an isolated neutral Tl–Pb atom pair (lowest of the calculated electronic states) was studied in scalar-relativistic r²SCAN, where its energy separation of the two lowest-lying electronic configurations found at an internuclear distance of 0.5 Å equals 0.23 eV, its energy separation of the two lowest-lying electronic configurations found at an internuclear distance of 0.8 Å equals 0.08 eV, its energy separation of the two lowest-lying electronic configurations found at an internuclear distance of 0.9 Å equals 0.67 eV, its energy separation of the two lowest-lying electronic configurations found at an internuclear distance of 1.3 Å equals 0.22 eV, its energy separation of the two lowest-lying electronic configurations found at an internuclear distance of 2 Å equals 0.43 eV and its energy separation of the two lowest-lying electronic configurations found at an internuclear distance of 2.2 Å equals 0.14 eV.

an isolated pair of neutral Ge and Nb atoms (lowest electronic state found) was studied in scalar-relativistic r²SCAN, where its energy separation of the two lowest-lying electronic configurations found at an internuclear distance of 1.1 Å equals 0.06 eV, its energy separation of the two lowest-lying electronic configurations found at an internuclear distance of 1.2 Å equals 0.67 eV, its energy separation of the two lowest-lying electronic configurations found at an internuclear distance of 1.4 Å equals 0.98 eV, its energy separation of the two lowest-lying electronic configurations found at an internuclear distance of 1.5 Å equals 0.30 eV, its energy separation of the two lowest-lying electronic configurations found at an internuclear distance of 1.6 Å equals 0.20 eV and its energy separation of the two lowest-lying electronic configurations found at an internuclear distance of 1.8 Å equals 0.36 eV.